crystal  symmetry  method  result
Mg-Ag-In compound Mg₈Ag₂In  C2/m, No. 12  DFT (r2SCAN)  ε1 at 633 nm -27; imaginary dielectric function ε2(633 nm) 16
magnesium tin fluoride Mg₂SnF₆  P3̄1m, No. 162  DFT (r2SCAN)  mean Mg Bader volume 4.5 Å^3; mean Sn Bader volume 20.0 Å^3; mean F Bader volume 15.5 Å^3
Ca2Mg12Pd7  P-6  DFT (r2SCAN)  V/N 19.8 Å3/atom
C13H9AgN4O3  Cc  r2SCAN+rVV10  hydrostatic pressure coefficient of the energy gap -46.6 meV/GPa; calculated volumetric deformation potential of the energy gap 0.76 eV; calculated slope of the minimum direct gap vs. ln(V/V0) 0.61 eV; bulk modulus (K) 16.2 GPa